monoclinic HfO2 in P21/c, Lu on Hf's site next to Nb on Hf's site, charge -1, spin 1/2, about C1 symmetry, nucleus: Nb with 7 O at 2.00 to 2.27 Å, part of the defect and with the most spin by r2SCAN on HSE06 geometries → atomic spin population (Voronoi partitioning) 0.742 electrons